Computed values

CuCd2GaSe4 (space group Pmn2_1) | DFT (PBEsol) | energy of formation -0.5 eV per atom